DFT results

r2SCAN with HSE06's shift predicts that Si<sub>0.71</sub>P<sub>0.15</sub>Zr<sub>0.14</sub>O<sub>2.08</sub> glass (remark: a learned potential made the glass) has a calculated Tauc gap of 6.02 eV and an optical constant n at 633 nm of 1.561.
r2SCAN with HSE06's shift predicts that Se<sub>0.64</sub>Ge<sub>0.21</sub>Sn<sub>0.15</sub> glass (remark: a learned potential made the glass; this method failed a lab check: Tauc gap, between like materials) has a calculated Tauc gap of 1.23 eV.
r2SCAN with HSE06's shift predicts that aluminum zirconium oxynitride glass (Al<sub>0.63</sub>Zr<sub>0.37</sub>O<sub>0.69</sub>N<sub>0.663</sub>) (remark: a learned potential made the glass) has a calculated Tauc gap of 3.61 eV and an optical constant n at 633 nm of 2.197.
r2SCAN with HSE06's shift gives amorphous Ge46As11Se31S12 (remark: a learned potential made the glass; this method failed a lab check: Tauc gap, between like materials) a calculated Tauc gap of 0.888 eV.
r2SCAN with HSE06's shift gives amorphous Nb60Ta21Zr19 oxide (remark: a learned potential made the glass) a calculated Tauc gap of 4.32 eV and an optical constant n at 633 nm of 2.119.
r2SCAN with HSE06's shift predicts that amorphous Si57Sr24Al19 oxide (remark: a learned potential made the glass) has a calculated Tauc gap of 6.34 eV and an optical constant n at 633 nm of 1.564.
r2SCAN with HSE06's shift gives Zn<sub>0.47</sub>Sn<sub>0.33</sub>W<sub>0.2</sub>O<sub>1.73</sub> glass (remark: a learned potential made the glass) a calculated Tauc gap of 3.26 eV and an optical constant n at 633 nm of 2.029.
r2SCAN with HSE06's shift predicts that B<sub>0.61</sub>P<sub>0.22</sub>Ca<sub>0.17</sub>O<sub>1.64</sub> glass (remark: a learned potential made the glass) has a calculated Tauc gap of 7.50 eV and an optical constant n at 633 nm of 1.567.
r2SCAN with HSE06's shift predicts that amorphous B55Al45 oxide (remark: a learned potential made the glass) has a calculated Tauc gap of 6.93 eV and an optical constant n at 633 nm of 1.573.
r2SCAN with HSE06's shift gives La<sub>0.66</sub>Mg<sub>0.18</sub>Hf<sub>0.11</sub>Zr<sub>0.05</sub>O<sub>1.49</sub> glass (remark: a learned potential made the glass) a calculated Tauc gap of 5.13 eV and an optical constant n at 633 nm of 2.056.
r2SCAN with HSE06's shift predicts that silicon boron oxynitride glass (Si<sub>0.72</sub>B<sub>0.28</sub>O<sub>1.009</sub>N<sub>0.567</sub>) (remark: a learned potential made the glass) has a calculated Tauc gap of 5.33 eV and an optical constant n at 633 nm of 1.655.
r2SCAN with HSE06's shift gives amorphous Hf80Nb20 oxide (remark: a learned potential made the glass) a calculated Tauc gap of 4.48 eV and an optical constant n at 633 nm of 2.142.
r2SCAN with HSE06's shift gives silicon aluminum boron oxynitride glass (Si<sub>0.64</sub>Al<sub>0.26</sub>B<sub>0.1</sub>O<sub>1.007</sub>N<sub>0.542</sub>) (remark: a learned potential made the glass) a calculated Tauc gap of 5.46 eV and an optical constant n at 633 nm of 1.711.
r2SCAN with HSE06's shift predicts that Se<sub>0.39</sub>Ge<sub>0.31</sub>Te<sub>0.17</sub>Sb<sub>0.13</sub> glass (remark: a learned potential made the glass; this method failed a lab check: Tauc gap, between like materials) has a calculated Tauc gap of 0.885 eV.
r2SCAN with HSE06's shift gives amorphous Si24Se50Te26 (remark: a learned potential made the glass; this method failed a lab check: Tauc gap, between like materials) a calculated Tauc gap of 1.27 eV.
r2SCAN with HSE06's shift gives Hf<sub>0.57</sub>Ta<sub>0.37</sub>Zr<sub>0.06</sub>O<sub>2.19</sub> glass (remark: a learned potential made the glass) a calculated Tauc gap of 4.94 eV and an optical constant n at 633 nm of 2.078.
r2SCAN with HSE06's shift predicts that Ti<sub>0.63</sub>Si<sub>0.24</sub>La<sub>0.13</sub>O<sub>1.94</sub> glass (remark: a learned potential made the glass) has a calculated Tauc gap of 4.25 eV and an optical constant n at 633 nm of 2.110.
r2SCAN with HSE06's shift predicts that Ti<sub>0.63</sub>Al<sub>0.24</sub>La<sub>0.13</sub>O<sub>1.81</sub> glass (remark: a learned potential made the glass) has a calculated Tauc gap of 4.22 eV and an optical constant n at 633 nm of 2.208.
r2SCAN with HSE06's shift gives amorphous As23Ge18Se52Te7 (remark: a learned potential made the glass; this method failed a lab check: Tauc gap, between like materials) a calculated Tauc gap of 1.28 eV.
r2SCAN with HSE06's shift gives Ta<sub>0.76</sub>Al<sub>0.24</sub>O<sub>2.26</sub> glass (remark: a learned potential made the glass) a calculated Tauc gap of 4.75 eV and an optical constant n at 633 nm of 2.007.
r2SCAN with HSE06's shift predicts that melt-quenched amorphous Nb2O5/SiO2-doped TiO2 (14.9 mol% Nb2O5 and 6.9 mol% SiO2) (remark: a learned potential made the glass) has a calculated Tauc gap of 4.01 eV and an optical constant n at 633 nm of 2.300.
r2SCAN with HSE06's shift predicts that amorphous Hf59Al24Sc17 oxide (remark: a learned potential made the glass) has a calculated Tauc gap of 5.47 eV and an optical constant n at 633 nm of 2.024.
r2SCAN with HSE06's shift gives silicon oxynitride glass (SiO<sub>1.24</sub>N<sub>0.507</sub>) (remark: a learned potential made the glass) a calculated Tauc gap of 5.09 eV and an optical constant n at 633 nm of 1.622.
r2SCAN with HSE06's shift gives Se<sub>0.57</sub>Si<sub>0.43</sub> glass (remark: a learned potential made the glass; this method failed a lab check: Tauc gap, between like materials) a calculated Tauc gap of 2.26 eV.
r2SCAN with HSE06's shift gives Te<sub>0.51</sub>Ge<sub>0.18</sub>Se<sub>0.16</sub>Sb<sub>0.15</sub> glass (remark: a learned potential made the glass; this method failed a lab check: Tauc gap, between like materials) a calculated Tauc gap of 0.776 eV.
r2SCAN with HSE06's shift predicts that amorphous Si65B23Al12 oxide (remark: a learned potential made the glass) has a calculated Tauc gap of 7.65 eV and an optical constant n at 633 nm of 1.485.
r2SCAN with HSE06's shift predicts that amorphous Zr73Si27 oxide (remark: a learned potential made the glass) has a calculated Tauc gap of 5.26 eV and an optical constant n at 633 nm of 2.008.
r2SCAN with HSE06's shift predicts that Si<sub>0.51</sub>Al<sub>0.43</sub>B<sub>0.06</sub>O<sub>1.76</sub> glass (remark: a learned potential made the glass) has a calculated Tauc gap of 6.41 eV and an optical constant n at 633 nm of 1.528.
r2SCAN with HSE06's shift predicts that Zr<sub>0.48</sub>La<sub>0.29</sub>Si<sub>0.23</sub>O<sub>1.86</sub> glass (remark: a learned potential made the glass) has a calculated Tauc gap of 5.50 eV and an optical constant n at 633 nm of 1.986.
r2SCAN with HSE06's shift predicts that amorphous Hf84W16 oxide (remark: a learned potential made the glass) has a calculated Tauc gap of 4.42 eV and an optical constant n at 633 nm of 2.052.
r2SCAN with HSE06's shift gives melt-quenched amorphous TiO2-ZrO2-La2O3 (39.3 mol% ZrO2 and 19 mol% La2O3, balance TiO2) (remark: a learned potential made the glass) a calculated Tauc gap of 4.67 eV and an optical constant n at 633 nm of 2.170.
r2SCAN with HSE06's shift predicts that amorphous Hf72Y17Zr11 oxide (remark: a learned potential made the glass) has a calculated Tauc gap of 5.39 eV and an optical constant n at 633 nm of 2.111.